PBEsol run on Li3Sn [Fm-3m, No. 225], wavelength: 800, thickness: 10 finished: difference in %R between polarizations (λ = 800 nm) = 0 points